Calculated properties

HfSiO4/Pt3Cr interface | r2SCAN (remark: a learned potential made the glass) | metal work function after separation from the dielectric: 4.82 eV | rigid work of separation: 1.15 J m-2
PrSF(001)/PdS(001) junction | r2SCAN+rVV10 | ideal work of separation (W_sep): 0.883 J m-2 | shortest film–substrate distance: 2.29 Å | interfacial dipole shift: 0.250 eV
AgGaS2(101) on a Si(111) substrate, lattice match 2 | r2SCAN+rVV10 with HSE06 band edges | hole barrier from AgGaS2 into Si: -1.11 eV | electron barrier from Si into AgGaS2: 0.0440 eV
BL CuCl(OH) | r2SCAN+rVV10 | work of adhesion (Wad): 0.407 J m-2 | ks: 15.3 GPa/nm | interlayer gap between outermost atomic planes: 1.93 Å
Hf3AlC [Cmcm, orthorhombic] | r2SCAN | crystallographic density Dx: 11.03 g/cm3 | energy relative to competing phases: -10 meV/atom | cohesive energy (E_coh): 6.74 eV/atom | total DOS at the Fermi energy: 0.48 per eV per atom
C2/m NbAs2(20-1) on P4/nmm SmSF(001) | r2SCAN+rVV10 | shortest film–substrate distance: 2.45 Å | interfacial dipole shift: -0.0804 eV
SrAg5(11-21)/HoHg(100) junction | r2SCAN+rVV10 | ideal work of separation (W_sep): 2.29 J m-2 | shortest film–substrate distance: 2.81 Å | CPD: 0.233 eV
MgSe(100)/InSbS3(001) junction | r2SCAN+rVV10 | ideal work of separation (W_sep): 0.326 J m-2 | shortest film–substrate distance: 2.68 Å | interfacial dipole shift: -0.0461 eV
Y2BiO2(001)/Si(100) junction | r2SCAN+rVV10 | shortest film–substrate distance: 3.38 Å | interfacial dipole shift: -1.25 eV
monoclinic MoO2(10-1)/KNdS2(10-14) junction | r2SCAN+rVV10 | shortest film–substrate distance: 2.31 Å | interfacial dipole shift: 0.269 eV
BaF2(110) covered by CoSi(110), lattice match 2 | r2SCAN+rVV10 with HSE06 band edges (remark: this method failed a lab check: a barrier's change between two metals on one substrate) | electron Schottky barrier: 3.07 eV | hole Schottky barrier: 5.76 eV
SrFI on Bi2Te2Se | r2SCAN+rVV10 with HSE06 band edges (remark: this method failed a lab check: barrier for holes) | hole barrier from Bi2Te2Se into SrFI: 1.60 eV
AlInP2(100) [zincblende (110)] on a PoO2(110) substrate | r2SCAN+rVV10 with HSE06 band edges | hole barrier from AlInP2 into PoO2: 2.20 eV
Fddd RuAl2(111) on Ia-3 La2O3(110) | r2SCAN+rVV10 with HSE06 band edges | hole barrier from RuAl2 into La2O3: 4.12 eV | electron barrier from La2O3 into RuAl2: -0.192 eV
CaF2(111)/ZnO(0001)A junction | r2SCAN+rVV10 | ideal work of separation (W_sep): 0.864 J m-2 | shortest film–substrate distance: 2.03 Å | interfacial dipole shift: 2.14 eV
Ba3V2O8(0001) on a hexagonal GaN(11-20) substrate | r2SCAN+rVV10 with HSE06 band edges | hole barrier from Ba3V2O8 into GaN: -2.00 eV | electron barrier from GaN into Ba3V2O8: 0.140 eV
F-43m GaAs(110) on Fm-3m Rb2S(110), fit 2 | r2SCAN+rVV10 with HSE06 band edges | hole barrier from GaAs into Rb2S: 1.36 eV | electron barrier from Rb2S into GaAs: -0.293 eV
P63/mmc Ti(0001) on P-3m1 La2O3(0001) | r2SCAN+rVV10 with HSE06 band edges (remark: this method failed a lab check: a barrier's change between two metals on one substrate) | electron Schottky barrier: 0.901 eV | hole Schottky barrier: 4.37 eV
Hf3SiO8 [P-43m, cubic] | r2SCAN | net magnetic moment μ: 0.0 μB per atom
WS2/MoSi2N4 bilayer | HSE06 with r2SCAN's spin-orbit shift | theoretical energy gap of MoSi2N4: 2.40 eV | theoretical energy gap of WS2: 2.04 eV
In0.125Al0.5625Ga0.3125N/In0.1875Ga0.8125N on GaN(10−10) | HSE06 with spin–orbit coupling (remark: this method failed a lab check: barrier for holes) | hole barrier from In0.125Al0.5625Ga0.3125N into In0.1875Ga0.8125N: -0.571 eV
Fm-3m TiC(100) on Fm-3m SnF3(100) | r2SCAN+rVV10 | shortest film–substrate distance: 2.10 Å | interfacial dipole shift: -1.71 eV
Pm-3m SrTl(111) on Fm-3m BaF2(111) | r2SCAN+rVV10 | shortest film–substrate distance: 2.30 Å | interfacial dipole shift: 0.846 eV
MoP2(111)/CaB2O4(001) junction | r2SCAN+rVV10 | shortest film–substrate distance: 1.83 Å | interfacial dipole shift: 1.41 eV